According to SevenNet-l3i5 (machine-learned potential), Ti4Co8Sn3Si (No. 166) has a lowest optical-branch frequency at the BZ center (negative for an imaginary mode) of 40.37 cm⁻¹. According to mTASK, C7H7Cl2CuN7 (No. 2) (external pressure of 1.5 GPa) has a maximum atom-resolved spin moment of 0.620 μB. At the PBEsol level, NbRh2Fe (P4/mmm) shows a density of electronic states g(E) within roughly 0.2 eV on either side of the Fermi level of 0.965 states/eV per atom, a mean magnitude of the group velocity on the Fermi surface of 2.865 10⁵ m/s, a spin polarization around the Fermi energy of -61.49 %, a maximum atom-resolved spin moment of 2.809 μB, a MCA energy (positive for easy-axis anisotropy) of 0.006 meV atom⁻¹ and a MAE density (easy axis if positive) of 0.064 MJ/m³. At the SevenNet-l3i5 (machine-learned potential) level, hcp Ni (P63/mmc) shows a lowest optical-branch frequency at the BZ center (negative for an imaginary mode) of 141.9 cm⁻¹. At the PET-OMAD-S (machine-learned potential) level, Pd10CdGaAs2 (No. 47) (+0.5% (100) biaxial strain) shows an E(ε) − E(0) of 0.455 meV atom⁻¹ and an average in-plane stress (tensile positive) of 0.915 GPa. At the PBEsol level, La2Ir2Ag (No. 65) shows a density of electronic states g(E) within roughly 0.2 eV on either side of the Fermi level of 0.580 states/eV per atom. At the PBEsol level, PbSn2CdS4 (No. 10) shows an atomic volume of 23.3 A^3/atom. According to TASK, CaBePH (No. 156) has a direction-averaged hole mass mh (harmonic mean) of 0.491 mₑ.